Calculated properties

Crystal	Space group	Case	Functional	Harmonic wavenumber (64-site cell, one k-point) [cm-1]
diamond cubic silicon	Fd$\bar{3}$m	nearest-neighbor $\mathrm{N_{i}}$–$\mathrm{O_{i}}$ pair, charge +1, Cs symmetry, local vibrational mode: the 3rd highest of 6	RPBE at r²SCAN's lattice	691